| Crystal | Case | Functional | Remark | Result |
|---|---|---|---|---|
| Zn at the coincidence interface of Cu(111) with bcc Ta(110) | most stable site, one solute atom per 0.78 nm², matched at 14:10 surface cells, rotated by 10.2°, Ta strained by 3.1% and -2.7% | r2SCAN | an idealized interface, with no sites tried inside the Ta | distance from the Zn solute to the nearest Cu atom 2.50 Å; Bader charge on the Zn solute atom 0.23 e; atomic volume of the Zn solute (Voronoi) 12.1 Å3 |
| Zn at the Cu(111)/Ru(0001) coincidence interface | most stable site, one solute atom per 0.72 nm², matched at 13:12 surface cells, rotated by 16.1°, Ru strained by -2.7% and -2.7% | r2SCAN | an idealized interface, with no sites tried inside the Ru | distance from the Zn solute to the nearest Cu atom 2.42 Å; distance from the Zn solute to the nearest Ru atom 2.57 Å; Bader charge on the Zn solute atom 0.25 e; atomic volume of the Zn solute (Voronoi) 12.4 Å3 |
| Zn at the Cu(111)/TiN(111) coincidence interface with N-terminated TiN | most stable site, one solute atom per 0.66 nm², matched at 4:3 surface cells, rotated by 30°, TiN strained by -2.4% and -2.4% | r2SCAN | an idealized interface, with no sites tried inside the TiN | distance from the Zn solute to the nearest Cu atom 2.45 Å; Bader charge on the Zn solute atom 0.26 e; atomic volume of the Zn solute (Voronoi) 11.5 Å3 |